Calculated properties

AlZnSbTe in Cc, No. 9 by r2SCAN meta-GGA → high-frequency dielectric constant ε∞ (r2SCAN) 9.32
Th₇CeO₁₆ in Fm3̄m, No. 225 by r2SCAN meta-GGA → high-frequency dielectric constant ε∞ (r2SCAN) 4.83